DFT results

Task: estimate the HISS result for N on O's site in amorphous In-Ga-Zn oxide (In:Ga:Zn = 1:1:4) (at an O site originally bonded to Ga at 1.85 Å, Ga at 1.85 Å, Zn at 1.92 Å) (remark: a learned potential made the glass; not checked against measurements, and a related check on crystals missed; a single hole may be bound too weakly; one site in one model).
Answer: effective electron correlation energy (U) 0.53 eV

Q: What does HSE06 hybrid DFT give for near-interface H interstitial in nitrided SiO<sub>2</sub>/4H-SiC on the polar faces (1.2 Å into the amorphous SiO2 from interface 2, the C face, (000-1), of 4H-SiC against nitrided SiO2, bonded to 1 N at charge +1, bonded to 1 O at charge -1) (remark: one site in one model; the H stays a proton, with its electrons on the stack's own atoms; its depth differs with its charge; this method missed its lab check)?
A: The effective U for charge state 0 is -0.55 eV.

Q: What does r2SCAN meta-GGA give for H interstitial near the amorphous HfO<sub>2</sub>/amorphous In<sub>2</sub>O<sub>3</sub> interface (distance to interface 2 = 6.8 Å, in a-In<sub>2</sub>O<sub>3</sub>, CN(O) = 1 at q = +1, CN(In) = 2 at q = -1) (remark: one site in one model; not converged with the cell's size; its depth differs with its charge; the same calculation in HSE06 missed its lab check)?
A: The effective U for charge state 0 is -4.04 eV.

Task: estimate the r2SCAN meta-GGA result for interstitial O in amorphous InGaZnO4 of low density (5.24 g/cm³) (at a site where it rests at charge 0 as a peroxide ion, with O bonded to Ga at 1.99 Å, In at 2.21 Å, and O bonded to Zn at 2.07 Å, In at 2.25 Å, Zn at 2.29 Å) (remark: a learned potential made the glass; not checked against measurements, and a related check on crystals missed; a single hole may be bound too weakly; one site in one model; includes a lasting rearrangement of the glass; a lower form of another sort isn't counted; the holes would rather be in the valence band).
Answer: effective electron correlation energy (U) -1.06 eV